compound	system	functional	remark	log10 of the equilibrium fractional coverage by the intact molecule, ignoring reactions (250 °C)
SiOCH model surface of methylated a-SiO2 (2.8 Si-CH3/nm², 1.4 OH/nm²)	benzaldehyde adsorbed, 1.45 nm² cell, gas at 10 Pa	transition-state theory on rev-vdW-DF2//r²SCAN+rVV10	not checked against measurements; a lower, reacted state exists; one patch of a glass that a learned potential made; the slab may have a lower form	-6.8